DFT results

## spinel Zr2CuS4
r²SCAN+rVV10 results
atomic volume: 20 Å³/atom

## Ba3As2O6 (P-1)
DFT-r2SCAN results
atomic volume: 19 Å³/atom

## Cs2Sr3Br8 (C2/m)
r²SCAN+rVV10 results
atomic volume: 44 Å³/atom

## gadolinium nickel oxide GdNi7O12 (Im-3)
DFT-r2SCAN results
atomic volume: 9 Å³/atom

## Zr3Bi intermetallic (P6_3/mmc), non-spin-polarized
DFT-r2SCAN results
atomic volume: 23 Å³/atom

## CePd2Sn3 intermetallic (Pbcm)
DFT-r2SCAN results
atomic volume: 23 Å³/atom

## MoRu (Cmmm)
DFT-r2SCAN results
atomic volume: 15 Å³/atom

## AgZnInTe3 (Cm)
r²SCAN+rVV10 results
atomic volume: 32 Å³/atom

## barium tantalum vanadium oxide BaTa2V2O11 (R-3m)
r²SCAN+U results
atomic volume: 16 Å³/atom

## lanthanum aluminum oxide La3Al5O12 (Ia-3d)
DFT-HSE06 results
atomic volume: 12 Å³/atom

## Y6As5Te (C2/m)
DFT-r2SCAN results
atomic volume: 25 Å³/atom

## V2Ru3In (P4/mmm)
DFT-r2SCAN results
atomic volume: 14 Å³/atom